Computed values

ordered Ge₀.₂₅Si₀.₇₅ (space group P3m1) was studied in MVS, where its theoretical smallest direct gap equals 1.382 eV. Within PET-OMAD-S (machine-learned potential), Zn₂MgSSe₂ (space group I-4m2) is found to have a lowest zone-center optical phonon frequency (negative if imaginary) of 60.17 1/cm, a lattice thermal conductivity at 300 K, averaged over x, y and z of 11.54 W/m·K, a lattice contribution to the thermal conductivity normal to the c axis at 300 K of 13.21 W/m·K and a lattice thermal conductivity (κxx + κyy + κzz)/3 at 300 K with one isotope per element of 12.03 W/m·K. Within HSE12s, bcc Mo (under uniaxial strain of +3% in the [001] direction) is found to have a density of states within about 0.2 eV of the Fermi energy of 0.459 states/eV per atom and a mean carrier speed at the Fermi energy of 9.320 10⁵ m/s. Ag₂CsF₃ (space group Immm) was studied in GGA-PBEsol, where its theoretical energy gap equals 0.31 eV.